Simulation summary

According to rVV10, a neutral titanium interstitial in cubic Ti4P3 (space group I-43d) (28-atom supercell, P-rich conditions) has a formation energy of 5.92 eV.